r2SCAN+U shifted to the HSE06 gap run on KTlMnF6 [P-31c, No. 163] finished: long-wavelength index of refraction = 1.48, high-frequency dielectric constant ε_∞ = 2.19, refractive index n (λ = 589 nm) = 1.50, long-wavelength refractive-index anisotropy = 0.049, Δn at 589 nm = 0.059, direct absorption onset at α = 1 μm⁻¹ = 3.19 eV
r2SCAN+rVV10 run on KHfCl14 [P1, No. 1] finished: nearest-neighbour spacing d(Cl–Cl) = 2.01 Å, shortest Hf–Cl bond length = 2.36 Å, shortest K–Cl bond length = 3.17 Å